At the transition-state theory on r2SCAN+rVV10 level, one triplet O2 molecule in borosilicate glass with a 4:15 molar ratio of boron to silicon (model composition Si30B8O72) (at one cell's bottleneck, in a ring of 6 Si, 2 B and 8 O atoms, centred 2.21 Å from the nearest atom of the undisturbed glass, closest contact O to O 2.47 Å) (remark: not checked against measurements; the glass is a bond-switching model; the search can miss sites where the gas takes an electron or reacts; uncertain by an order of magnitude or more; a real film may be far more permeable) shows a log10 of that cell's dilute-gas permeability in mol/(m s Pa) at 25 °C of -24.1, a log10 of that cell's dilute-gas permeability in mol/(m s Pa) at 200 °C of -20.7, a log10 of that cell's dilute-gas permeability in mol/(m s Pa) at 400 °C of -19.0 and a log10 of that cell's dilute-gas permeability in mol/(m s Pa) at 900 °C of -17.1.
At the transition-state theory on r2SCAN+rVV10 level, one N2 molecule in x = 1.75 composition of a-SiOₓ modeled by Si40O70 (at one cell's bottleneck, in a ring of 7 Si and 6 O atoms, centred 2.38 Å from the nearest atom of the undisturbed glass, closest contact N to O 2.63 Å) (remark: not checked against measurements; the glass is a bond-switching model; uncertain by an order of magnitude or more; a real film may be far more permeable) shows a log10 of that cell's dilute-gas permeability in mol/(m s Pa) at 25 °C of -23.7, a log10 of that cell's dilute-gas permeability in mol/(m s Pa) at 200 °C of -20.5, a log10 of that cell's dilute-gas permeability in mol/(m s Pa) at 400 °C of -18.8 and a log10 of that cell's dilute-gas permeability in mol/(m s Pa) at 900 °C of -17.0.
According to transition-state theory on r2SCAN+rVV10, one HF molecule in As2Se3 with an amorphous structure (at one cell's bottleneck, centred 2.54 Å from the nearest atom of the undisturbed glass, closest contact H to Se 2.44 Å) (remark: not checked against measurements; a learned potential made the glass; uncertain by an order of magnitude or more; a real film may be far more permeable) has a log10 of that cell's dilute-gas permeability in mol/(m s Pa) at 200 °C of -14.6 and a log10 of that cell's dilute-gas permeability in mol/(m s Pa) at 400 °C of -14.3.